{"compound": "HfZrO4", "space_group": "P21", "system": "Er on Hf's site, an ordered alloy", "method": "r2SCAN", "Q_Bader(Er), q = +1 [e]": 2.19, "Q_Bader(Er), q = -1 [e]": 2.21}